Calculations on barium tin sulfide (Ba₄SnS₅) in No. 79 with r2SCAN+rVV10 yield a Ps of 13.1 μC/cm2, an upper limit of the energy barrier to polarisation reversal of 22.3 meV/atom, a polar double-well depth (upper bound) of 22.3 meV/atom, an upper limit of the intrinsic coercive field of 14.4 MV/cm and a nonpolar reference energy per atom above the polar state of 22.3 meV/atom.

With r²SCAN, we obtain for strontium copper fluoride (SrCuF₄) in No. 36 a Ps of 11.3 μC/cm2, an upper limit of the energy barrier to polarisation reversal of 19.3 meV/atom, a polar double-well depth (upper bound) of 19.3 meV/atom, an upper limit of the intrinsic coercive field of 32.1 MV/cm and a nonpolar reference energy per atom above the polar state of 19.3 meV/atom.

With r²SCAN, we obtain for zinc aluminum sulfide (Zn₂Al₂S₅) in No. 4 a Ps of 65.6 μC/cm2, an upper limit of the energy barrier to polarisation reversal of 192 meV/atom, a polar double-well depth (upper bound) of 192 meV/atom, an upper limit of the intrinsic coercive field of 41.9 MV/cm and a nonpolar reference energy per atom above the polar state of 192 meV/atom.

With r2SCAN+rVV10, we obtain for strontium bismuth gallium sulfide (Sr₂BiGaS₅) in No. 36 a Ps of 27.5 μC/cm2, an upper limit of the energy barrier to polarisation reversal of 177 meV/atom, a polar double-well depth (upper bound) of 162 meV/atom, an upper limit of the intrinsic coercive field of 107 MV/cm and a nonpolar reference energy per atom above the polar state of 162 meV/atom.

With r²SCAN, we obtain for Li3VO4 in Pmn21 a Ps of 89.3 μC/cm2, an upper limit of the energy barrier to polarisation reversal of 77.7 meV/atom, a polar double-well depth (upper bound) of 77.7 meV/atom, an upper limit of the intrinsic coercive field of 32.4 MV/cm and a nonpolar reference energy per atom above the polar state of 77.7 meV/atom.

Calculations on strontium zinc phosphide (Sr₂ZnP₂) in No. 36 with r2SCAN+rVV10 yield a Ps of 12.3 μC/cm2, an upper limit of the energy barrier to polarisation reversal of 65.8 meV/atom, a polar double-well depth (upper bound) of 65.8 meV/atom, an upper limit of the intrinsic coercive field of 43.3 MV/cm and a nonpolar reference energy per atom above the polar state of 65.8 meV/atom.

Calculations on yttrium bismuth iron oxide (YBiFe₂O₆) in No. 146 with r2SCAN+U yield a Ps of 77.9 μC/cm2, an upper limit of the energy barrier to polarisation reversal of 35.8 meV/atom, a polar double-well depth (upper bound) of 35.8 meV/atom, an upper limit of the intrinsic coercive field of 9.5 MV/cm and a nonpolar reference energy per atom above the polar state of 35.8 meV/atom.

With r²SCAN, we obtain for magnesium scandium niobium oxide (Mg₂ScNbO₆) in No. 146 a Ps of 87.9 μC/cm2, an upper limit of the energy barrier to polarisation reversal of 81.1 meV/atom, a polar double-well depth (upper bound) of 51.4 meV/atom, an upper limit of the intrinsic coercive field of 50.0 MV/cm and a nonpolar reference energy per atom above the polar state of 51.4 meV/atom.